Computed values

Calculations on rhombohedral NaLuSe2 (R-3m) with DFT (r2SCAN) yield a unit cell dimension a of 4.047 angstrom, a length of lattice vector c of 20.76 angstrom, a mass density of 6.023 g cm⁻³, a mean NN distance of 2.862 angstrom and a separation of the closest pair of atoms of 2.815 angstrom.
With DFT (r2SCAN), we obtain for a Bi atom occupying a Ti lattice site in LiNbO3-type MgTiO3 (R3c) (1 out of 8) a unit cell dimension a of 5.120 angstrom, a length of lattice vector c of 13.88 angstrom, a mean distance between the dopant and its 3 nearest neighbours of 2.132 angstrom and a ΔV/V (per-atom volumes) of 3.223 %.
With DFT (r2SCAN), we obtain for W2Si3Ge (Amm2) a unit cell dimension a of 4.585 angstrom, a b of 4.585 angstrom, a length of lattice vector c of 7.896 angstrom, a mass density of 10.50 g cm⁻³, a mean NN distance of 2.604 angstrom and a separation of the closest pair of atoms of 2.576 angstrom.
With DFT (r2SCAN), we obtain for a Co atom occupying a Pt lattice site (next to 3 Hf, 1 In and 8 Pt) in monoclinic HfPt4In (P2_1/m) (1 out of 16) a unit cell dimension a of 3.930 angstrom, a b of 5.588 angstrom, a length of lattice vector c of 9.751 angstrom, a mean distance between the dopant and its 12 nearest neighbours of 2.795 angstrom and a ΔV/V (per-atom volumes) of -0.711 %.
With DFT (r2SCAN), we obtain for a Si atom occupying a N lattice site (next to 1 Al, 4 Sc and 1 Y) in orthorhombic YSc2AlN4 (Cmmm) (1 out of 16) a unit cell dimension a of 6.378 angstrom, a b of 9.452 angstrom, a length of lattice vector c of 3.211 angstrom, a mean distance between the dopant and its 6 nearest neighbours of 2.518 angstrom and a ΔV/V (per-atom volumes) of 6.008 %.
Calculations on a Ta atom occupying an In lattice site in rock-salt InP (1 out of 16) with DFT (r2SCAN) yield a unit cell dimension a of 5.490 angstrom, a mean distance between the dopant and its 6 nearest neighbours of 2.596 angstrom and a ΔV/V (per-atom volumes) of -0.202 %.
With DFT (r2SCAN), we obtain for a Cd atom occupying a Zn lattice site in rhombohedral Ba2PtCuZn6 (R-3m) (1 out of 18) a unit cell dimension a of 6.630 angstrom, a length of lattice vector c of 17.37 angstrom, a mean distance between the dopant and its 6 nearest neighbours of 2.870 angstrom and a ΔV/V (per-atom volumes) of 1.335 %.
With DFT (r2SCAN), we obtain for Hf2B3 (Cmcm) a unit cell dimension a of 3.475 angstrom, a b of 20.11 angstrom, a length of lattice vector c of 3.170 angstrom, a mass density of 11.67 g cm⁻³, a mean NN distance of 2.101 angstrom and a separation of the closest pair of atoms of 1.824 angstrom.
Calculations on a Pb atom occupying a Bi lattice site in tetragonal RhPdBi4 (P4/mmm) (1 out of 16) with DFT (r2SCAN) yield a unit cell dimension a of 4.757 angstrom, a length of lattice vector c of 6.776 angstrom, a mean distance between the dopant and its 10 nearest neighbours of 3.194 angstrom and a ΔV/V (per-atom volumes) of -0.090 %.
Calculations on Mg substituting for Ga (site 7 of 7) in Ga7P4As3 (Cm) (1 in 14) with DFT (r2SCAN) yield a unit cell dimension a of 17.24 angstrom, a b of 3.906 angstrom, a length of lattice vector c of 9.659 angstrom, a mean distance between the dopant and its 4 nearest neighbours of 2.503 angstrom and a ΔV/V (per-atom volumes) of 1.205 %.
With DFT (r2SCAN), we obtain for trigonal HgZn2SeTe2 (P3m1) a unit cell dimension a of 4.330 angstrom and a length of lattice vector c of 21.25 angstrom.
Calculations on Ni substituting for As in AsOF (Cc) (1 in 12) with r2SCAN+rVV10 yield a unit cell dimension a of 4.484 angstrom, a b of 9.274 angstrom, a length of lattice vector c of 4.536 angstrom, a mean distance between the dopant and its 3 nearest neighbours of 1.814 angstrom and a ΔV/V (per-atom volumes) of -0.961 %.